r2SCAN meta-GGA run on amorphous In-Ga-Zn oxide (In:Ga:Zn = 1:3:2), O atom (bonded to 3 Ga; 3.81 Å from the defect) at an O vacancy (charge +2; the missing O was bonded to 1 Ga and 2 Zn; nearest metals Zn at 2.4 Å, Zn at 2.6 Å, Ga at 2.8 Å, Ga at 3.4 Å and Ga at 3.4 Å) (remark: such values missed their lab check; a learned potential made the glass) finished: quadrupole coupling C_Q of ¹⁷O = 5.66 MHz, field-gradient asymmetry η = 0.41
HSE06 on r²SCAN geometries run on amorphous InGaZnO4, O atom (bonded to 1 Ga and 3 Zn; 2.99 Å from the defect) at interstitial H (charge +1; as a hydroxyl; nearest metals Zn at 2.3 Å, Zn at 2.3 Å, Zn at 2.6 Å, Zn at 2.6 Å and In at 2.8 Å) (remark: such values missed their lab check; a learned potential made the glass) finished: quadrupole coupling C_Q of ¹⁷O = 1.93 MHz
HSE06 on r²SCAN geometries run on amorphous indium gallium zinc oxide with an atomic ratio of In:Ga:Zn = 3:1:2, O atom (bonded to 3 In and 1 Zn at 1.98 to 2.17 Å), sample 6, generated by quenching, no defect introduced (remark: such values missed their lab check; a learned potential made the glass) finished: quadrupole coupling C_Q of ¹⁷O = 1.17 MHz
LAK on r²SCAN geometries run on amorphous indium gallium zinc oxide with an atomic ratio of In:Ga:Zn = 4:1:1, O atom (bonded to 4 In; 3.93 Å from the defect) at an O vacancy holding one H (charge +1; as H on metal; the missing O was bonded to 1 In and 2 Ga; nearest metals Ga at 1.8 Å, In at 2.3 Å, Ga at 2.7 Å, In at 3.6 Å and In at 3.6 Å) (remark: such values missed their lab check; a learned potential made the glass) finished: quadrupole coupling C_Q of ¹⁷O = -1.66 MHz
HSE06 on r²SCAN geometries run on amorphous indium gallium zinc oxide with an atomic ratio of In:Ga:Zn = 1:3:6, O atom (of a hydroxyl; neighbours Zn at 1.98 Å (which has 5 O), Ga at 2.02 Å (5 O); H at 0.964 Å; 0.96 Å from the defect) at interstitial H (charge -1; as a hydroxyl; nearest metals Zn at 2.5 Å, Ga at 2.5 Å, In at 2.6 Å, Zn at 2.6 Å and Zn at 2.9 Å) (remark: such values missed their lab check; a learned potential made the glass; metals trap two of the electrons, and in HSE06 such forms are almost never as stable as charge +1; includes a lasting rearrangement of the glass; the sign means little, as η is near 1) finished: quadrupole coupling C_Q of ¹⁷O = 6.96 MHz, field-gradient asymmetry η = 0.99
HSE06 on r²SCAN geometries run on amorphous In-Ga-Zn oxide (In:Ga:Zn = 5:1:3), O atom (bonded to 2 In and 2 Zn; 2.47 Å from the defect) at interstitial H (charge +1; as a hydroxyl; nearest metals Zn at 2.3 Å, In at 2.6 Å, In at 2.7 Å, In at 2.7 Å and Zn at 3.0 Å) (remark: such values missed their lab check; a learned potential made the glass) finished: quadrupole coupling C_Q of ¹⁷O = 1.54 MHz
r2SCAN meta-GGA run on amorphous indium gallium zinc oxide with an atomic ratio of In:Ga:Zn = 3:1:1, O atom (bonded to 3 In and 1 Zn; 3.46 Å from the defect) at interstitial H (charge -1; as H on metal; nearest metals Ga at 1.6 Å, Ga at 2.1 Å, Ga at 3.1 Å, In at 3.2 Å and In at 3.2 Å) (remark: such values missed their lab check; a learned potential made the glass; usually not the lowest form at this charge) finished: quadrupole coupling C_Q of ¹⁷O = 2.86 MHz, field-gradient asymmetry η = 0.75
r2SCAN meta-GGA run on amorphous indium gallium zinc oxide with an atomic ratio of In:Ga:Zn = 10:1:1, O atom (bonded to 4 In; 2.90 Å from the defect) at interstitial H (charge -1; as a hydroxyl; nearest metals Zn at 2.5 Å, In at 2.6 Å, In at 2.7 Å, In at 3.4 Å and In at 3.6 Å) (remark: such values missed their lab check; a learned potential made the glass; it may ionize in a larger cell; metals trap two of the electrons, and in HSE06 such forms are almost never as stable as charge +1; includes a lasting rearrangement of the glass) finished: quadrupole coupling C_Q of ¹⁷O = 1.60 MHz, field-gradient asymmetry η = 0.13
r2SCAN meta-GGA run on amorphous indium gallium zinc oxide with an atomic ratio of In:Ga:Zn = 1:2:1, O atom (bonded to 1 In, 1 Ga and 2 Zn; 3.50 Å from the defect) at an O vacancy (charge +2; the missing O was bonded to 2 Ga and 1 Zn; nearest metals Zn at 2.2 Å, Ga at 2.3 Å, Ga at 2.6 Å, Zn at 3.3 Å and Zn at 3.5 Å) (remark: such values missed their lab check; a learned potential made the glass; the sign means little, as η is near 1) finished: quadrupole coupling C_Q of ¹⁷O = 1.90 MHz, field-gradient asymmetry η = 0.98
HSE06 on r²SCAN geometries run on indium gallium oxide (amorphous, 2 In per 1 Ga), O atom (bonded to 1 In and 2 Ga; to 2 In and 2 Ga without the defect; 2.98 Å from the defect) at interstitial H (charge -1; as H on metal; nearest metals Ga at 1.5 Å, Ga at 2.6 Å, Ga at 2.9 Å, In at 2.9 Å and In at 3.3 Å) (remark: such values missed their lab check; a learned potential made the glass; usually not the lowest form at this charge; includes a lasting rearrangement of the glass) finished: quadrupole coupling C_Q of ¹⁷O = -3.95 MHz
HSE06 on r²SCAN geometries run on amorphous In-Ga-Zn oxide (In:Ga:Zn = 2:1:2), O atom (bonded to 2 In and 1 Zn at 1.87 to 2.11 Å), defect-free, quenched sample 1 (remark: such values missed their lab check; a learned potential made the glass) finished: quadrupole coupling C_Q of ¹⁷O = 4.90 MHz
r2SCAN meta-GGA run on amorphous In-Ga-Zn oxide (In:Ga:Zn = 2:2:1), O atom (bonded to 2 In and 1 Ga; 2.62 Å from the defect) at interstitial H (charge +1; as a hydroxyl; nearest metals Ga at 2.3 Å, Zn at 2.5 Å, Zn at 2.9 Å, In at 3.0 Å and In at 3.1 Å) (remark: such values missed their lab check; a learned potential made the glass) finished: quadrupole coupling C_Q of ¹⁷O = -3.59 MHz, field-gradient asymmetry η = 0.66
r2SCAN meta-GGA run on amorphous indium gallium zinc oxide with an atomic ratio of In:Ga:Zn = 2:1:1, O atom (bonded to 3 In and 1 Zn; 3.08 Å from the defect) at an O vacancy holding one H (charge +1; as H on metal; the missing O was bonded to 3 In and 1 Zn; nearest metals In at 1.9 Å, In at 2.5 Å, Zn at 2.6 Å, In at 2.7 Å and In at 3.3 Å) (remark: such values missed their lab check; a learned potential made the glass; includes a lasting rearrangement of the glass) finished: quadrupole coupling C_Q of ¹⁷O = 2.76 MHz, field-gradient asymmetry η = 0.66
r2SCAN meta-GGA run on amorphous indium gallium zinc oxide with an atomic ratio of In:Ga:Zn = 1:1:2, O atom (bonded to 1 In, 1 Ga and 2 Zn at 1.89 to 2.18 Å), sample 4, generated by quenching, no defect introduced (remark: such values missed their lab check; a learned potential made the glass) finished: quadrupole coupling C_Q of ¹⁷O = 1.90 MHz, field-gradient asymmetry η = 0.34
LAK on r²SCAN geometries run on amorphous indium gallium zinc oxide with an atomic ratio of In:Ga:Zn = 4:2:3, O atom (bonded to 1 In, 1 Ga and 2 Zn; 2.46 Å from the defect) at interstitial H (charge -1; as H on metal; nearest metals Ga at 1.6 Å, Zn at 2.0 Å, In at 2.7 Å, Zn at 3.0 Å and Zn at 3.3 Å) (remark: such values missed their lab check; a learned potential made the glass; usually not the lowest form at this charge) finished: quadrupole coupling C_Q of ¹⁷O = -2.45 MHz